First-principles data

At the r2SCAN+rVV10 level, trigonal ScTaC in P-3m1, #164 shows an incompressibility of 150 GPa. At the r2SCAN+U+rVV10 level, trigonal TlFeMo2O8 in P-3, #147 shows an incompressibility of 21 GPa. According to r2SCAN, tetragonal Ta5Ga3 in I4/mcm, #140 has an incompressibility of 199 GPa. According to r2SCAN, hexagonal Cu7Ge in P-6m2, #187 has an incompressibility of 155 GPa. According to r2SCAN, monoclinic Ca2MnIrO6 in P21/c, #14 has an incompressibility of 186 GPa. At the r2SCAN level, rhombohedral MnCo5Al4 in R-3m, #166 shows an incompressibility of 188 GPa. At the r2SCAN level, tetragonal NiIr4 in I4/m, #87 shows an incompressibility of 338 GPa. At the r2SCAN+rVV10 level, tetragonal Zr2Ni2GaSb in I-42d, #122 shows an incompressibility of 140 GPa.